Simulation summary

Calculations on WCo2Ni (space group P4/mmm) with GGA-PBEsol yield a Debye temperature (elastic) of 496.7 K.
With GGA-PBEsol, we obtain for Ca2Au3Ga (space group Pmm2) a Debye temperature (elastic) of 186.1 K.
Calculations on LaYAuZn (space group F-43m) with GGA-PBEsol yield a Debye temperature (elastic) of 193.8 K.
Calculations on Ag2MgGeS2Se2 (space group Fmm2) with GGA-PBEsol yield a Debye temperature (elastic) of 212.9 K.
With GGA-PBEsol, we obtain for Zr2Pd2AlSb (space group I-42d) a Debye temperature (elastic) of 344.4 K.
Calculations on CaTlInCl4 (space group Cm) with PET-OMAD-S (machine-learned potential) yield a Debye temperature (elastic) of 145.3 K.
Calculations on ZnSnCl6 (space group R-3) with LDA yield a Debye temperature (elastic) of 291.8 K.
Calculations on Ti6C5 (space group C2/m) with GGA-PBEsol yield a Debye temperature (elastic) of 886.0 K.
Calculations on BaSnO3 (space group Cmcm) with r²SCAN yield a Debye temperature (elastic) of 431.6 K. When BaSnO3 (Pm-3m) is measured, the Debye temperature is 522 K (ceramic, from elastic constants, 95% dense, ultrasonic pulse-echo).
With GGA-PBEsol, we obtain for Na3Ca3AsSb2 (space group P-62m) a Debye temperature (elastic) of 298.7 K.
With optB88-vdW, we obtain for Ca2BiI (space group R-3m) a Debye temperature (elastic) of 183.6 K.
With HSE, we obtain for La2ZrTaGe2 (space group Immm) a Debye temperature (elastic) of 235.2 K.
Calculations on arsenopyrite FeAsS (pressurized to 3 GPa) with GGA-PBEsol yield a Debye temperature (elastic) of 623.0 K.
Calculations on YInCO (space group R-3m) with GGA-PBEsol yield a Debye temperature (elastic) of 457.9 K.
Calculations on Mg2PtAg (space group P4/mmm) with GGA-PBEsol yield a Debye temperature (elastic) of 249.4 K.
Calculations on Ti4NiAg (space group Cmmm) with GGA-PBEsol yield a Debye temperature (elastic) of 389.1 K.
Calculations on Ca2PbWO6 (space group C2/m) with MACE-MPA-0 (machine-learned potential) yield a Debye temperature (elastic) of 327.3 K.
With GGA-PBEsol, we obtain for Zn2BiSbO6 (space group R-3) a Debye temperature (elastic) of 386.9 K.
With GGA-PBEsol, we obtain for Cs2Ni4Se3S (space group Amm2) a Debye temperature (elastic) of 197.4 K.
Calculations on GaAlNAs (space group Cc) with PET-OMat-S (machine-learned potential) yield a Debye temperature (elastic) of 474.5 K.
With MACE-MPA-0 (machine-learned potential), we obtain for CoGa2 (space group P4/mmm) a Debye temperature (elastic) of 397.8 K.
Calculations on BeCuAgSnTe4 (space group I-4) with GGA-PBEsol yield a Debye temperature (elastic) of 207.5 K.
Calculations on B5N3As2 (space group Imm2) with r²SCAN yield a Debye temperature (elastic) of 983.2 K.
With PBEsol+D3, we obtain for CsInO2 (space group R-3m) a Debye temperature (elastic) of 337.1 K.
With BEEF-vdW, we obtain for Ag2ZnSiS2TeSe (space group Cm) a Debye temperature (elastic) of 203.1 K.
With GGA-PBEsol, we obtain for Ti2Nb2CN3 (space group Amm2) a Debye temperature (elastic) of 739.5 K.
Calculations on Ti6Cd2Cu (space group Fmmm) with MACE-MPA-0 (machine-learned potential) yield a Debye temperature (elastic) of 320.3 K.
Calculations on Ba2MgCl6 (space group P-62m) with GGA-PBEsol yield a Debye temperature (elastic) of 203.0 K.
With LDA, we obtain for Ba2AgP (space group R-3m) a Debye temperature (elastic) of 169.8 K.
With HSE, we obtain for CsKH2 (space group R3m) a Debye temperature (elastic) of 184.5 K.
With GGA-PBEsol, we obtain for ZnScAlSSe3 (space group P1) a Debye temperature (elastic) of 203.4 K.
With GGA-PBEsol, we obtain for LaPd2Al (space group R-3m) a Debye temperature (elastic) of 252.2 K.